{"compound": "ZrHf2Y4O12", "space_group": "P1", "method": "SevenNet-l3i5+D3(BJ) (machine-learned potential)", "volume [Å³ per atom]": 13.3}
{"compound": "AlRu2Sc8", "space_group": "Cm", "system": "substitutional Zr impurity at the Sc site (ZrSc) (5-fold site), 1 out of 24", "method": "r2SCAN", "density of states within about 0.4 eV of the Fermi level [states/eV per atom]": 0.791}
{"compound": "Ga6N2P3As", "space_group": "P3m1", "system": "substitutional Te impurity at the As site (TeAs), 1 out of 4", "method": "BEEF-vdW", "remark": "doubtful: it includes the strain energy of another functional's geometry", "substitution energy [eV]": 0.89}
{"compound": "Ge6SSe3Te2", "space_group": "P3m1", "system": "neutral antisite S on the Se sublattice (SSe) (site 2 of 3), 36-atom simulation cell", "method": "GW (G0W0@PBE)", "calculated widest gap near the Fermi level [eV]": 0.507, "calculated gap between filled and empty levels [eV]": 0.507}
{"compound": "NpSe3", "space_group": "P21/m", "system": "sheet, 1 layer", "method": "rVV10+SOC", "work function [eV]": 5.38}
{"compound": "PtSc6P2Se3", "space_group": "P-1", "system": "neutral missing Se atom (VSe) (site 2 of 2), 36-atom simulation cell", "method": "PBEsol", "density of states within about 0.4 eV of the Fermi level [states/eV per atom]": 0.537}
{"compound": "Mo4WSi3", "space_group": "I4/mcm", "method": "PBEsol", "lowest optical phonon at the zone centre (negative if imaginary) [cm⁻¹]": 118.7}
{"compound": "Hf3TiNb2CoSb2", "space_group": "Amm2", "method": "r2SCAN", "density [g/cm³]": 10.35, "mean distance to the nearest neighbour [Å]": 2.719, "lattice constant a [Å]": 3.479, "lattice constant b [Å]": 13.08, "lattice constant c [Å]": 7.552, "mean distance from Ti to its 13 nearest neighbours [Å]": 3.120}
{"compound": "ZnAu3", "space_group": "P-6m2", "system": "substitutional Cd impurity at the Zn site (CdZn), 1 out of 9", "method": "r2SCAN", "substitution energy [eV]": 0.31}
{"compound": "Pd5Ti2", "space_group": "P-1", "method": "r2SCAN", "lattice constant a [Å]": 4.689, "lattice constant b [Å]": 6.715, "lattice constant c [Å]": 7.208}
{"compound": "CrLiBr4", "space_group": "P2/m", "system": "nanosheet, 1 monolayer", "method": "rVV10", "mean electron mass [electron masses]": 1.14}
{"compound": "Pt3Sb2", "space_group": "Ibam", "method": "HSE03", "density of states within about 0.2 eV of the Fermi level [states/eV per atom]": 0.267}